Computed values

Q: What does PBEsol0 give for Ca2Ag2BiSb (Pmc21)?
A: The energy of mixing from CaAgSb and CaAgBi in the Pnma structure is 1.030 meV/atom.